Calculated properties

When a neutral Se vacancy in Tl3ErSe3 (P21/m) (Se-rich) is calculated with r²SCAN, the E_f is 2.80 eV.

When a neutral missing nickel atom (v_{Ni}) in NiTeO₄ (P2₁/c, no. 14) (Ni-rich chemical potentials) is calculated with r²SCAN, the E_f is 4.84 eV.

We ran r²SCAN+rVV10 on a neutral Te vacancy in TmAgTe2 (P-3m1) (Te-rich) and found that its E_f is 2.10 eV.

When a neutral missing tin atom (v_{Sn}) in SnCaSe₂ (R3̄m, no. 166) (Sn-rich chemical potentials) is calculated with r²SCAN, the E_f is 0.51 eV.

When a neutral missing gallium atom (v_{Ga}) in AlGa₂N₃ (Cmc2₁, no. 36) (Ga-rich chemical potentials) is calculated with r²SCAN, the E_f is 7.50 eV.

We ran r²SCAN on a neutral missing selenium atom (v_{Se}) in stannite InZn₂CuSe₄ (Se-rich chemical potentials) and found that its E_f is 2.91 eV.

We ran r²SCAN+U on a neutral missing vanadium atom (Va_{V}) in VTi₃O₈ (C222, no. 21) (V-rich chemical potentials) and found that its E_f is 5.91 eV.

When a neutral missing germanium atom (v_{Ge}) in quartz-type GeO₂ (Ge-rich chemical potentials) is calculated with r²SCAN, the E_f is 10.58 eV.

We ran r²SCAN on a neutral missing nitrogen atom (v_{N}) in Hf₄DyN₆ (Cmcm, no. 63) (N-rich chemical potentials) and found that its E_f is 4.33 eV.

We ran r²SCAN+rVV10 on a neutral missing cadmium atom (v_{Cd}) in ordered Mg₀.₅Cd₀.₅S (P4̄m2, no. 115) (Cd-rich chemical potentials) and found that its E_f is 4.73 eV.

We ran r²SCAN on a neutral N vacancy in Ti8Al4CN3 (P-3m1) (N-rich) and found that its E_f is 5.08 eV.

We ran r²SCAN on a neutral missing nitrogen atom (v_{N}) in CuTi₄N₂ (Cmcm, no. 63) (N-rich chemical potentials) and found that its E_f is 4.48 eV.